1. dried amorphous SiO2 with 1.4 × 10¹⁴ free OH/cm² and strained, exposed surface Si, reaction SnCl4 → SnCl3* + Cl* (opening one of the surface's Si-O bonds), 1.45 nm² periodic slab, gas held at 10 Pa: transition-state theory on rev-vdW-DF2//r²SCAN+rVV10 (remark: this method missed its lab check on sticking probabilities; an unconfirmed saddle; one patch of a glass that a learned potential made; the slab has a lower form; with estimated vibrations) Arrhenius activation energy of the surface reaction starting from the adsorbed state at 250 °C 0.65 eV, log10 of the first-order rate constant for reaction of the adsorbed species, in s⁻¹, at 250 °C 6.9, log kb (base 10, backward reaction, s⁻¹) at 250 °C -7.3, base-10 logarithm of the reactive sticking coefficient, 250 °C -4.4
2. a-Si3N4 with an areal density of 4.3 per nm² for NH2 and 4.3 per nm² for NH, reaction Ru(tmm)(CO)3 → Ru(tmm)(CO)2* + CO (Ru(tmm)(CO)3 = tricarbonyl(trimethylenemethane)ruthenium) at a full inhibitor layer of HCOOH (bound by HCOOH + NH2* → CHO2* + NH3; 4.3 per nm²), 1.16 nm² periodic slab, gas held at 10 Pa: transition-state theory on ωB97M-V//r²SCAN+rVV10 (remark: not checked against measurements; an unconfirmed saddle; its edge-sharing tetrahedra may be unusually reactive; one patch of a glass that a learned potential made; the slab has a lower form; with estimated vibrations) Arrhenius activation energy of the surface reaction starting from the adsorbed state at 250 °C 1.62 eV, log10 of the first-order rate constant for reaction of the adsorbed species, in s⁻¹, at 250 °C -2.2, log kb (base 10, backward reaction, s⁻¹) at 250 °C 5.4, base-10 logarithm of the reactive sticking coefficient, 250 °C -14.4